Formula  Case  Method  Remark  Result
one W atom on free-standing monolayer 1H-MoS2 with one S vacancy in the upper face  where it lands from below  r2SCAN+rVV10  this method missed its lab check  height above the sheet's mid-plane -1.54 Å
one Ag atom on a free-standing octahedral (1T) ZrS2 monolayer missing one S atom from its upper face  at the transition state for passing through  r2SCAN+rVV10  -  height above the sheet's mid-plane -0.27 Å; Bader charge of Ag -0.18 e; Hirshfeld moment of Ag 0.26 μB; net spin moment 1 μB; shortest Ag-S distance 2.49 Å; shortest Ag-Zr distance 2.62 Å
one In atom on free-standing monolayer 1T-PtS2 with one S vacancy in the upper face  where it lands from below  r2SCAN+rVV10  this method missed its lab check  height above the sheet's mid-plane -3.22 Å
one Cs atom on a free-standing trigonal-prismatic (1H) MoSe2 monolayer missing one Se atom from its upper face  at the transition state for passing through  r2SCAN+rVV10  -  height above the sheet's mid-plane -1.43 Å; Bader charge of Cs 0.60 e; Hirshfeld moment of Cs 0.08 μB; net spin moment 1 μB; shortest Cs-Se distance 2.75 Å; shortest Cs-Mo distance 2.78 Å
one Co atom on a free-standing octahedral (1T) TiS2 monolayer missing one S atom from its upper face  where it lands from above  r2SCAN+rVV10  this method missed its lab check  height above the sheet's mid-plane 0.94 Å
one Rh atom on free-standing monolayer GaS with one S vacancy in the upper face  where it lands from below  r2SCAN+rVV10  this method missed its lab check  height above the sheet's mid-plane -3.21 Å
one Cu atom on free-standing monolayer 1T-TiS2 with one S vacancy in the upper face  where it lands from below  r2SCAN+rVV10  this method missed its lab check  height above the sheet's mid-plane -1.68 Å
one Ga atom on a free-standing octahedral (1T) SnS2 monolayer missing one S atom from its upper face  where it lands from above  r2SCAN+rVV10  this method missed its lab check  height above the sheet's mid-plane 2.73 Å
one Fe atom on a free-standing trigonal-prismatic (1H) MoTe2 monolayer missing one Te atom from its upper face  where it lands from above  r2SCAN+rVV10  this method missed its lab check  height above the sheet's mid-plane 1.39 Å
one Mn atom on substrate-free monolayer 1H-WSe2 with one vacant W site  where it lands from below  r2SCAN+rVV10  this method missed its lab check  height above the sheet's mid-plane -0.07 Å
single Pd atom on bicrystalline freestanding monolayer h-BN, 21.8° tilt boundary, 5-7 ring structure with N-N bonds  at the transition state for passing through  r2SCAN+rVV10  -  height above the sheet's mid-plane 0.21 Å; Bader charge of Pd 0.47 e; Hirshfeld moment of Pd 0.00 μB; net spin moment 0 μB; shortest Pd-N distance 1.92 Å; shortest Pd-B distance 2.00 Å
one Sn atom on free-standing monolayer h-BN with a 21.8° tilt boundary of pentagons and heptagons, with B-B bonds  where it lands from above  r2SCAN+rVV10  this method missed its lab check  height above the sheet's mid-plane 2.35 Å
one Mg atom on a free-standing trigonal-prismatic (1H) NbS2 monolayer missing one S atom from its upper face  where it lands from above  rev-vdW-DF2  the same calculation in r2SCAN+rVV10 missed its lab check  height above the sheet's mid-plane 2.28 Å
one Ir atom on a free-standing trigonal-prismatic (1H) WSe2 monolayer missing two adjacent Se atoms from its upper face  where it lands from above  r2SCAN+rVV10  this method missed its lab check  height above the sheet's mid-plane 1.37 Å
one Cu atom on free-standing monolayer 1T-PtSe2 with one Se vacancy in the upper face  where it lands from above  r2SCAN+rVV10  this method missed its lab check  height above the sheet's mid-plane 1.23 Å
one W atom on a free-standing octahedral (1T) HfS2 monolayer missing one S atom from its upper face  where it lands from below  r2SCAN+rVV10  this method missed its lab check  height above the sheet's mid-plane -1.79 Å
Mg adatom on freestanding h-BN (monolayer) with a Stone-Wales bond-rotation defect  where it lands from below  r2SCAN+rVV10  this method missed its lab check; the atom heals the defect  height above the sheet's mid-plane -3.14 Å
one Mn atom on a free-standing trigonal-prismatic (1H) NbS2 monolayer missing one S atom from its upper face  where it lands from below  rev-vdW-DF2  the same calculation in r2SCAN+rVV10 missed its lab check  height above the sheet's mid-plane -2.11 Å
one Re atom on a free-standing trigonal-prismatic (1H) MoS2 monolayer missing two adjacent S atoms from its upper face  at the transition state for passing through  r2SCAN+rVV10  -  height above the sheet's mid-plane -2.84 Å; Bader charge of Re 0.71 e; Hirshfeld moment of Re 0.73 μB; net spin moment 1 μB; shortest Re-S distance 2.19 Å; shortest Re-Mo distance 2.91 Å
one Ni atom on a free-standing octahedral (1T) PtSe2 monolayer missing one Se atom from its upper face  where it lands from above  r2SCAN+rVV10  this method missed its lab check  height above the sheet's mid-plane 1.17 Å
one Ru atom on a free-standing octahedral (1T) PtS2 monolayer missing one S atom from its upper face  where it lands from below  r2SCAN+rVV10  this method missed its lab check  height above the sheet's mid-plane -2.40 Å
single Ga atom on defective monolayer h-BN (free-standing, single N vacancy)  where it lands from below  r2SCAN+rVV10  this method missed its lab check  height above the sheet's mid-plane -1.87 Å
Zn adatom on freestanding h-BN (monolayer) with a Stone-Wales bond-rotation defect  where it lands from below  r2SCAN+rVV10  this method missed its lab check; the atom heals the defect  height above the sheet's mid-plane -0.64 Å
one Y atom on a free-standing 1H-MoS2 sheet with a MoS3 vacancy complex cut from the top side, three S neighbours of the missing Mo being absent  at the transition state for passing through  r2SCAN+rVV10  -  height above the sheet's mid-plane 0.41 Å; Bader charge of Y 1.73 e; Hirshfeld moment of Y 0.33 μB; net spin moment 3 μB; shortest Y-S distance 2.51 Å; shortest Y-Mo distance 3.16 Å